First-principles data

hybrid DFT (HSE06) run on substitutional H on an O site in amorphous indium germanium oxide (In/Ge = 5/1), mean over sites (remark: a learned potential made the glass; not checked against measurements; leaves out levels buried in the valence band, so may be too shallow; some of its traps are shallow in r2SCAN, and may ionise in a larger cell) finished: occupied defect-state KS energy minus CBM energy, charge -1 = -0.64 eV